The (001) surface of Ru2Rh in C2/c (4.2 Å film) was studied in DFT-LDA, where its work function equals 5.4 eV.